We ran ωB97M-V//r2SCAN+rVV10 on the reaction [C2H3O2]* + Ru(EtCp)2 → EtCp* + [C2H3O2]Ru(EtCp) (Ru(EtCp)2 = bis(ethylcyclopentadienyl)ruthenium) at a full inhibitor layer of acetic acid (bound by AcOH + OH* → C2H3O2* + H2O; 3.4 per nm²) on a-SiO<sub>2</sub> with an OH site density of 4.1 sites/nm² (in-plane cell area 1.45 nm²) (remark: not checked against measurements; from a constrained structure, not a true saddle; one patch of a glass that a learned potential made; the slab has a lower form) and found that its ΔE‡ relative to the separated reactants is 2.48 eV and its activation barrier relative to the adsorbed state is 3.40 eV. When the reaction [C5H7O2]* + WF6 → F* + [C5H7O2]WF5 at a full inhibitor layer of acetylacetone (enol) (bound by Hacac + NH2* → C5H7O2* + NH3; 3.4 per nm²) on amorphous Si<sub>3</sub>N<sub>4</sub> with surface densities of 4.3 NH<sub>2</sub> and 4.3 NH per nm² (in-plane cell area 1.16 nm²) is calculated with HSE06-D3(BJ)//r2SCAN+rVV10 (remark: not checked against measurements; a higher saddle may lie on the way; an unconfirmed saddle; its edge-sharing tetrahedra may be unusually reactive; one patch of a glass that a learned potential made; the slab has a lower form), the ΔE‡ relative to the separated reactants is 3.06 eV and the activation barrier relative to the adsorbed state is 3.40 eV. When the reaction [C6H6N]* + MoO2Br2 → Br* + [C6H6N]MoO2Br at a full inhibitor layer of aniline (bound by aniline + OH* → C6H6N* + H2O; 4.5 per nm²) on amorphous Al2O3 with 7.2 OH per nm² (1.11 nm² cell) is calculated with optB88-vdW//r2SCAN+rVV10 (remark: not checked against measurements; from a constrained structure, not a true saddle; one patch of a glass that a learned potential made; the slab has a lower form; the top may be a constrained point on the way into the layer), the ΔE‡ relative to the separated reactants is 1.17 eV. We ran rev-vdW-DF2//r2SCAN+rVV10 on the reaction O-H* + Ru(EtCp)2 → O-Ru(EtCp)* + EtCpH (Ru(EtCp)2 = bis(ethylcyclopentadienyl)ruthenium) at a full inhibitor layer of trimethoxy(propyl)silane (bound by Si(nPr)(OMe)3 + H* → SiC5H13O2* + CH4O; 1.8 per nm²) on TiN(111) covered by a complete O layer continuing the N sublattice, with H on one third of the O atoms (in-plane cell area 1.62 nm²) (remark: not checked against measurements; an unconfirmed saddle) and found that its ΔE‡ relative to the separated reactants is 2.14 eV, its activation barrier relative to the adsorbed state is 2.83 eV and its shift of the transition-state energy by the inhibitor, inhibited less uninhibited surface, each at its best site is 1.09 eV. When the reaction O-H* + Ta(NMe2)5 → O-Ta(NMe2)4* + HNMe2 (first ligand exchange) on amorphous HfO2 with 6.7 OH per nm² (1.19 nm² cell) is calculated with rev-vdW-DF2//r2SCAN+rVV10 (remark: r2SCAN+rVV10 missed its lab check on barriers; a barrierless path may exist; one patch of a glass that a learned potential made), the ΔE<sub>TS</sub> with reactants at infinite separation as reference is -0.81 eV, the reverse activation energy from the adsorbed products is 0.54 eV and the overall reaction barrier, maximum energy rise from any state to a subsequent state, including product desorption is 0.27 eV. When the reaction HfCp(NMe2)3 → C11H22HfN3* + H* (by C-H scission; HfCp(NMe2)3 = (cyclopentadienyl)tris(dimethylamido)hafnium) at a full inhibitor layer of acetic acid (bound by AcOH → C2H3O2* + ½ H2; 7.6 per nm²), less one molecule per cell, on Ru (0001), bare (in-plane cell area 1.57 nm²) is calculated with r2SCAN+rVV10 (remark: not checked against measurements), the ΔE‡ relative to the separated reactants is 0.74 eV, the activation barrier relative to the adsorbed state is 1.40 eV and the shift of the transition-state energy by the inhibitor, inhibited less uninhibited surface, each at its best site is 3.79 eV. When the reaction SiH3(NiPr2) → SiH2(NiPr2)* + H* (SiH3(NiPr2) = (diisopropylamino)silane) at a full inhibitor layer of butanethiol (bound by BuSH → C4H9S* + ½ H2; 6.1 per nm²) on Cu (111), bare (in-plane cell area 1.48 nm²) is calculated with rev-vdW-DF2//r2SCAN+rVV10 (remark: not checked against measurements; a surface atom is drawn up, over an unknown barrier; from a constrained structure, not a true saddle), the ΔE‡ relative to the separated reactants is 3.05 eV and the activation barrier relative to the adsorbed state is 3.40 eV. We ran optB88-vdW//r2SCAN+rVV10 on the reaction HfCl4 → HfCl3* + Cl* at a full inhibitor layer of bis(dimethylamino)dimethylsilane (bound by SiMe2(NMe2)2 → SiC4H12N* + C2H6N*; 1.3 per nm²), less one molecule per cell, on bare W(110) (1.48 nm² cell) (remark: not checked against measurements) and found that its ΔE‡ relative to the separated reactants is -2.35 eV, its activation barrier relative to the adsorbed state is 0.22 eV, its shift of the transition-state energy by the inhibitor, inhibited less uninhibited surface, each at its best site is 0.09 eV and its reaction energy from the separated reactants to the adsorbed products is -2.44 eV.